First-principles data

compound, theory, remark, energy barrier for migration along [1-20] of the pair formed by Zn on a Mo site and a Mo vacancy [eV], energy barrier for Zn interstitial or interstitialcy migration along [001] [eV], energy barrier for Zn interstitial or interstitialcy migration along [1-20] [eV]
Zn diffusion along the Σ5 (210)[001] symmetric tilt grain boundary in bcc Mo, r²SCAN, this method missed its lab check; may depend on the cell's width, 2.78, 1.26, 2.38